r²SCAN gives PtSbTb (F-43m) (600 K) a median phonon mean free path for heat conduction of 11 nm, a κ-weighted median phonon speed of 1.8 km s⁻¹ and a median phonon scattering time for heat-carrying modes of 5.4 ps.
r2SCAN+U gives TiVO3 (R-3) a V/N of 10.5 Å³/atom.
r²SCAN gives ordered Mg0.5Hg0.5S (Cm) (300 K) a median heat-carrier speed in the least thermally conductive direction of 1.3 km s⁻¹ and a median lifetime of heat-carrying phonons along the direction of lowest thermal conductivity of 22 ps.
r²SCAN predicts that chalcopyrite As2BeGe has a max. EO coefficient r_ij of 1.59 pm/V, a max. electro-optic FOM (n³r) of 59.4 pm/V and a maximum n³r/ε with ε along the applied field of 4.85 pm/V.
r2SCAN+U predicts that Mg2MnF6 (P-31m) has a centroid of the Mg-projected phonon DOS of 357 cm-1, a centroid of the Mn-projected phonon DOS of 194 cm-1 and a centroid of the F-projected phonon DOS of 301 cm-1.
r²SCAN gives potassium plumbite (P-1) a low-frequency dielectric constant of 7.6.
r2SCAN+rVV10 gives ordered CdTe0.25Se0.75 (Pmm2) (remark: without LO-TO splitting) a highest Γ-point phonon frequency of 188 cm-1.
r2SCAN+U predicts that Sr3Mn2O7 (I4/mmm) (at 600 K) has a cutoff frequency for 50% of the phonon heat transport in 100 nm grains of 107 cm-1 and a cutoff frequency for 90% of the phonon heat transport in 100 nm grains of 387 cm-1.
r2SCAN+rVV10 predicts that Na6MnSe4 (P63mc) (at 300 K) has a cutoff frequency for 50% of the phonon heat transport in 100 nm grains of 34 cm-1 and a cutoff frequency for 90% of the phonon heat transport in 100 nm grains of 96 cm-1.
r²SCAN gives N3Sc2Ti (I4/mmm) a highest phonon energy ħω_max of 83 meV.
r2SCAN+rVV10 predicts that F5O2Sn (C2) has a vibrational contribution to the free energy at 50 K of 58 meV per atom, a vibrational contribution to the free energy at 100 K of 54 meV per atom, a vibrational contribution to the free energy at 200 K of 38 meV per atom, a vibrational contribution to the free energy at 298 K of 13 meV per atom, a vibrational contribution to the free energy at 600 K of -102 meV per atom and a vibrational contribution to the free energy at 1000 K of -310 meV per atom.
r2SCAN+rVV10 gives AgSrTe3Y (P2_1/m) a frequency of the highest phonon mode of 194 cm-1, a maximum longitudinal phonon frequency at the Gamma point of 193 cm-1, a mean phonon frequency of 101 cm-1, a Debye temperature Θ_D based on the mean phonon frequency ⟨ω⟩ of 194 K, a widest phononic band gap of 0 cm-1 and a zero-point energy of 18.8 meV per atom.
r²SCAN predicts that Ag2MgS4Sn (I-4) (300 K) has a frequency at which the normalised accumulated lattice thermal conductivity reaches 50% of 23 cm-1 and a frequency at which the normalised accumulated lattice thermal conductivity reaches 90% of 93 cm-1.
r²SCAN predicts that strontium selenogallate (Cccm) has a one-dimensional root-mean-square displacement of gallium at 0 K of 4.4 pm, a one-dimensional root-mean-square displacement of gallium at 300 K of 10.6 pm, a one-dimensional root-mean-square displacement of selenium at 0 K of 4.4 pm, a one-dimensional root-mean-square displacement of selenium at 300 K of 10.7 pm, a one-dimensional root-mean-square displacement of strontium at 0 K of 4.8 pm and a one-dimensional root-mean-square displacement of strontium at 300 K of 12.0 pm.
r2SCAN + spin-orbit coupling gives conduction-band electrons in CaGaLiN2 (P2_1/c) a Seebeck coefficient α for a doping density of 1e+18/cm³ at 300 K of -337 μV/K, a Seebeck coefficient α for a doping density of 1e+19/cm³ at 300 K of -155 μV/K, a Seebeck coefficient α for a doping density of 1e+20/cm³ at 300 K of -61 μV/K and a Seebeck coefficient α for a doping density of 1e+21/cm³ at 300 K of -51 μV/K.
r²SCAN gives As3Be2PSi2 (C2) a frequency of the highest phonon mode of 575 cm-1, a maximum longitudinal phonon frequency at the Gamma point of 575 cm-1, a mean phonon frequency of 323 cm-1, a Debye temperature Θ_D based on the mean phonon frequency ⟨ω⟩ of 619 K, a widest phononic band gap of 100 cm-1 and a zero-point energy of 60.0 meV per atom.